{"formula": "amorphous SiO2 with 4.1 OH/nm²", "case": "band of the O-H stretch of hydrogen-bonded OH bonded to Si (the highest in wavenumber of 3 such; one mode per cell) at the reacting site after the step O-H* + SiMe3(OEt) → O-SiMe2(OEt)* + CH4, 1.5 nm² per periodic cell", "xc": "DFT-PBEsol", "remark": "not checked against measurements; one small patch, and a learned potential made the glass; the product may have lower forms; rough, from few k-points", "infrared intensity (per cell, summed over both in-plane directions) [km/mol]": 790}